1. SiCl₄* dissociation into SiCl₃* and Cl* on the Si-terminated (112) surface of tetragonal MoSi₂ with 6.5 preadsorbed Br atoms per nm², 1.24 nm² cell: rev-vdW-DF2 (remark: this method missed its lab check on clean surfaces' barriers; the layer has a lower arrangement that the search missed; the surface itself rearranges; the layer rearranges into a higher form than its reference, and a lower one may exist; it binds differently on the clean surface) ΔETS relative to the clean surface (gas-phase reference for both) 1.04 eV
2. the reaction (CH3)2NNH2* → CH3N(CH2)NH2* + H* on Ru(0001) precovered with 1.9 (Cp) per nm², 1.59 nm² cell: r²SCAN+rVV10//rev-vdW-DF2 (remark: the same calculation in rev-vdW-DF2 missed its lab check on clean surfaces' barriers; the clean surface's cell may differ in width) ΔETS relative to the clean surface (gas-phase reference for both) 0.70 eV
3. F loss from TaF₅* to give TaF₄* and F* on the Si-terminated (101̄2) facet of TaSi₂ already carrying 7.9 Cl adatoms per nm², 1.53 nm² cell: optB88-vdW//rev-vdW-DF2 (remark: the same calculation in rev-vdW-DF2 missed its lab check on clean surfaces' barriers; the surface itself rearranges; counts from the reactant's rearranged layer; the top may be too high, as its layer is in a higher form than the reactant's; may include a further rebuilding of the surface; it binds differently on the clean surface) ΔETS relative to the clean surface (gas-phase reference for both) 1.56 eV
4. Si₂Cl₆* → 2 SiCl₃* on Cl-precovered, Si-terminated CoSi₂(111) (8.1 Cl nm⁻²), 1.12 nm² cell: r²SCAN+rVV10//rev-vdW-DF2 (remark: the same calculation in rev-vdW-DF2 missed its lab check on clean surfaces' barriers; the barrier may be too high, as the path starts above the reactants' lowest state; the layer rearranges into a higher form than its reference, and a lower one may exist; only an estimate, as no saddle converged; the clean surface's value is doubtful; further bonds break past the saddle) ΔETS relative to the clean surface (gas-phase reference for both) 4.49 eV
5. the reaction Ru(C6H6)(chd)* → Ru(chd)* + C6H6* on Al-terminated RuAl(100) precovered with 14.9 Al per nm², 1.61 nm² cell, chd: 1,3-cyclohexadiene: optB88-vdW//rev-vdW-DF2 (remark: the same calculation in rev-vdW-DF2 missed its lab check on clean surfaces' barriers; the barrier may be too high, as the path starts above the reactants' lowest state; the layer is metastable; DFT didn't follow the whole path; the clean surface's value is doubtful) ΔETS relative to the clean surface (gas-phase reference for both) -0.17 eV
6. elementary step SiH₄* → H* + SiH₃* on an Si-terminated MnP-type RhSi(011) slab (lattice setting b < a < c) carrying 15.2 preadsorbed Si per nm², 1.58 nm² cell: rev-vdW-DF2 (remark: this method missed its lab check on clean surfaces' barriers; it binds differently on the clean surface) ΔETS relative to the clean surface (gas-phase reference for both) 0.72 eV
7. SiH₃N(CH₃)₂* → SiH₂N(CH₃)₂* + H* on Si-terminated C54-TiSi₂(111) with preadsorbed CH₃ at 8.8 nm⁻², 1.36 nm² cell: r²SCAN+rVV10//rev-vdW-DF2 (remark: the same calculation in rev-vdW-DF2 missed its lab check on clean surfaces' barriers; the barrier may be far too high, as the path may not begin at the reactant's lowest pose; the surface itself rearranges; the layer rearranges into a higher form than its reference, and a lower one may exist; may include a further rebuilding of the surface; it binds differently on the clean surface) ΔETS relative to the clean surface (gas-phase reference for both) 1.74 eV
8. reaction Rh(MeCp)(chd)* → Rh(cyclo[C(CH2)CHCHCHCH])(chd)* + H* on Rh(211) precovered with 7.9 O per nm², 1.78 nm² cell, chd: 1,3-cyclohexadiene: rev-vdW-DF2 (remark: this method missed its lab check on clean surfaces' barriers; the layer rearranges into a higher form than its reference, and a lower one may exist; it binds differently on the clean surface) ΔETS relative to the clean surface (gas-phase reference for both) 2.04 eV
9. H loss from adsorbed SiH₄ to give SiH₃* and H* on the Ni/Si termination of NiSi(111) after preadsorption of 2.6 PF₃/nm², 1.16 nm² cell: optB88-vdW//rev-vdW-DF2 (remark: the same calculation in rev-vdW-DF2 missed its lab check on clean surfaces' barriers; the clean surface's value is doubtful) ΔETS relative to the clean surface (gas-phase reference for both) 0.00 eV
10. SiH₃N(CH₃)₂_ad → N(CH₃)₂_ad + SiH₃_ad on Ni-precovered NiSi₂(111) (Si-term., 15.6 Ni_ad/nm²), 1.15 nm² cell: RPBE//rev-vdW-DF2 (remark: it binds differently on the clean surface; the clean surface's value is doubtful) ΔETS relative to the clean surface (gas-phase reference for both) -0.49 eV
11. elementary step Ti(CH₃)Cl₃* → Ti(CH₃)Cl₂* + Cl* on the Al-terminated (110) surface of Al₃Ti at a preadsorbed Al coverage of 17.1 nm⁻², 1.4 nm² cell: RPBE//rev-vdW-DF2 (remark: the clean surface was searched harder than the layer; DFT didn't follow the whole path; it binds differently on the clean surface) ΔETS relative to the clean surface (gas-phase reference for both) 1.14 eV
12. CH₃OH* → CH₂OH* + H* on Ir(211) at a MeCp precoverage of 1.6 nm⁻², 1.82 nm² cell: r²SCAN+rVV10//rev-vdW-DF2 (remark: the same calculation in rev-vdW-DF2 missed its lab check on clean surfaces' barriers; the clean surface's cell may differ in width) ΔETS relative to the clean surface (gas-phase reference for both) 0.26 eV
13. reaction Cu(Me-amd)* → Cu* + Me-amd* on Al-terminated θ-CuAl2(001) precovered with 6.8 CH3 per nm², 1.46 nm² cell, Me-amd: N,N'-dimethylacetamidinate: rev-vdW-DF2 (remark: this method missed its lab check on clean surfaces' barriers; the saddle has no imaginary mode on a rigid slab; the surface itself rearranges; the layer rearranges into a higher form than its reference, and a lower one may exist; the clean surface was searched harder than the layer) ΔETS relative to the clean surface (gas-phase reference for both) 0.87 eV
14. SiCl₄* dissociation to SiCl₃* + Cl* on the Co/Si termination of CoSi(100), EtCp-precovered at 1.9 nm⁻², 1.56 nm² cell: optB88-vdW//rev-vdW-DF2 (remark: the same calculation in rev-vdW-DF2 missed its lab check on clean surfaces' barriers; DFT didn't follow the whole path; the clean surface's cell may differ in width) ΔETS relative to the clean surface (gas-phase reference for both) -0.11 eV
15. splitting of surface-bound HI into hydrogen and iodine adatoms on the (110) face of molybdenum already carrying 4.5 N(CH₃)₂ per square nanometer, 1.12 nm² cell: r²SCAN+rVV10//rev-vdW-DF2 (remark: the same calculation in rev-vdW-DF2 missed its lab check on clean surfaces' barriers; the layer rearranges into a higher form than its reference, and a lower one may exist; the clean surface was searched harder than the layer; the saddle is mainly another motion than the bond's breaking; the clean surface's value is doubtful) ΔETS relative to the clean surface (gas-phase reference for both) 0.76 eV
16. the reaction AlCl2F* → AlCl2* + F* on Al/Ir-terminated IrAl(110) precovered with 11.7 F per nm², 1.02 nm² cell: optB88-vdW//rev-vdW-DF2 (remark: the same calculation in rev-vdW-DF2 missed its lab check on clean surfaces' barriers; the layer has a lower arrangement that the search missed; the surface itself rearranges; the layer rearranges into a higher form than its reference, and a lower one may exist; may include a further rebuilding of the surface; only an estimate, as no saddle converged; the clean surface's value is doubtful) ΔETS relative to the clean surface (gas-phase reference for both) 0.95 eV
17. the reaction MoOCl4* → MoCl4* + O* on Si-terminated Mo3Si(110) precovered with 7.4 Cl per nm², 1.35 nm² cell: RPBE//rev-vdW-DF2 (remark: the layer rearranges into a higher form than its reference, and a lower one may exist; it binds differently on the clean surface) ΔETS relative to the clean surface (gas-phase reference for both) 4.43 eV
18. the reaction Pt(CH2CHCH2)2* → Pt(CH2CHCH2)* + CH2CHCH2* on Si-terminated PtSi(011) (axes b < a < c) precovered with 3.8 N(CH3)2 per nm², 1.58 nm² cell: optB88-vdW//rev-vdW-DF2 (remark: the same calculation in rev-vdW-DF2 missed its lab check on clean surfaces' barriers; it binds differently on the clean surface) ΔETS relative to the clean surface (gas-phase reference for both) 1.70 eV
19. Al(CH₃)₂Cl* → Al(CH₃)₂* + Cl* elementary reaction on Al-terminated Al₃Ta ((110) facet) with an Cl precoverage of 8.6 per nm², 1.4 nm² cell: rev-vdW-DF2 (remark: this method missed its lab check on clean surfaces' barriers; the layer has a lower arrangement that the search missed; the surface itself rearranges; the layer rearranges into a higher form than its reference, and a lower one may exist; may include a further rebuilding of the surface; the clean surface was searched harder than the layer; the clean surface's value is doubtful) ΔETS relative to the clean surface (gas-phase reference for both) 2.55 eV
20. the reaction Rh(C2H4)2* → Rh(C2H4)* + C2H4* on Al/Rh-terminated RhAl(110) precovered with 4.0 Al(CH3) per nm², 1.01 nm² cell: optB88-vdW//rev-vdW-DF2 (remark: the same calculation in rev-vdW-DF2 missed its lab check on clean surfaces' barriers) ΔETS relative to the clean surface (gas-phase reference for both) -0.54 eV
21. H loss from SiH₂Cl₂* to give SiHCl₂* and H* on the Si-terminated (101̄2) facet of NbSi₂ already carrying 6.5 Br adatoms per nm², 1.53 nm² cell: RPBE//rev-vdW-DF2 (remark: the surface itself rearranges; the layer rearranges into a higher form than its reference, and a lower one may exist; it binds differently on the clean surface) ΔETS relative to the clean surface (gas-phase reference for both) 2.17 eV
22. SiH₄* + Br* → SiH₃* + HBr* step on Si-terminated WSi₂(112) (tetragonal phase) at 6.4 nm⁻² Br precoverage, 1.24 nm² cell: rev-vdW-DF2 (remark: this method missed its lab check on clean surfaces' barriers; the layer has a lower arrangement that the search missed; the barrier may be too high, as the path starts above the reactants' lowest state; the surface itself rearranges; the layer rearranges into a higher form than its reference, and a lower one may exist) ΔETS relative to the clean surface (gas-phase reference for both) 1.55 eV